ωB97X-D3(BJ) predicts that the gas-phase reaction Al(CH3CH(CH3)O)(CH3)2 + Si(OH)2(OSiH3)2 → Al(OSi(OH)(OSiH3)2)(CH3CH(CH3)O)(CH3) + CH4 (second reactant: a molecular model of a geminal silanol; surface modeled: silica) (remark: the new group bends back onto the metal, which a surface may not allow) has a reaction entropy ΔS_r (298 K, 1 bar) of -112.7 J/(mol K) and a reaction zero-point energy change ΔE_ZPE of 7.4 kJ/mol. ωB97X-D3(BJ) predicts that the gas-phase oxidative addition RhCp(CO) + CH4 → RhH(CH3)Cp(CO) has a reaction entropy ΔS_r (298 K, 1 bar) of -146.6 J/(mol K) and a reaction zero-point energy change ΔE_ZPE of 6.6 kJ/mol. ωB97X-D3(BJ) gives the ligand-exchange pathway from PtF₆ + BH₃ to PtHF₅ + BH₂F in the gas phase (remark: a species has a lower, rearranged form) a reaction entropy ΔS_r (298 K, 1 bar) of 54.6 J/(mol K) and a reaction zero-point energy change ΔE_ZPE of 2.7 kJ/mol. ωB97X-D3(BJ) predicts that the gas-phase ligand exchange Si(CH3)3(N(CH3)2) + AlCl3 → SiCl(CH3)2(N(CH3)2) + Al(CH3)Cl2 has a reaction entropy ΔS_r (298 K, 1 bar) of 15.3 J/(mol K) and a reaction zero-point energy change ΔE_ZPE of -0.9 kJ/mol. ωB97X-D3(BJ) predicts that the gas-phase protolysis Si(CH3)3(N(CH3)2) + HI → SiI(CH3)2(N(CH3)2) + CH4 has a reaction entropy ΔS_r (298 K, 1 bar) of -11.7 J/(mol K) and a reaction zero-point energy change ΔE_ZPE of 11.4 kJ/mol. ωB97X-D3(BJ) predicts that the protonolysis reaction BCl₃(g) + HN(CH₃)₂(g) → BCl₂N(CH₃)₂(g) + HCl(g) has a reaction entropy ΔS_r (298 K, 1 bar) of -20.1 J/(mol K) and a reaction zero-point energy change ΔE_ZPE of -7.7 kJ/mol. ωB97X-D3(BJ) gives the gas-phase insertion reaction of SiH₂ with AlF₃ giving Al(SiH₂F)F₂ a reaction entropy ΔS_r (298 K, 1 bar) of -130.4 J/(mol K) and a reaction zero-point energy change ΔE_ZPE of 15.8 kJ/mol. ωB97X-D3(BJ) predicts that the gas-phase addition WO2Cl2 + SiH4 → WH(O)(SiH3O)Cl2 has a reaction entropy ΔS_r (298 K, 1 bar) of -126.2 J/(mol K) and a reaction zero-point energy change ΔE_ZPE of 9.2 kJ/mol. ωB97X-D3(BJ) predicts that the gas-phase abstraction Ir(EtCp)(chd) + OH → Ir(cyclo[C(CHCH3)CHCHCHCH])(chd) + H2O (chd: 1,3-cyclohexadiene) has a reaction entropy ΔS_r (298 K, 1 bar) of 18.5 J/(mol K) and a reaction zero-point energy change ΔE_ZPE of -4.6 kJ/mol. ωB97X-D3(BJ) gives the vapor-phase conversion of AlCl₃ to Al(N(CH₃)₂)Cl₂ by protonolysis with HN(CH₃)₂ (byproduct HCl) a reaction entropy ΔS_r (298 K, 1 bar) of -19.2 J/(mol K) and a reaction zero-point energy change ΔE_ZPE of -11.7 kJ/mol. ωB97X-D3(BJ) predicts that the gas-phase abstraction Ru(C2H5)Cp(CO)2 + NH2 → Ru(CH3CH)Cp(CO)2 + NH3 has a reaction entropy ΔS_r (298 K, 1 bar) of 11.7 J/(mol K) and a reaction zero-point energy change ΔE_ZPE of 2.1 kJ/mol. ωB97X-D3(BJ) gives the gas-phase oxidative addition Ru(CH3)Cp(CO) + SiH2Cl2 → Ru(SiH2Cl)(CH3)CpCl(CO) (remark: the bond is only partly broken in the product) a reaction entropy ΔS_r (298 K, 1 bar) of -199.0 J/(mol K) and a reaction zero-point energy change ΔE_ZPE of 13.4 kJ/mol.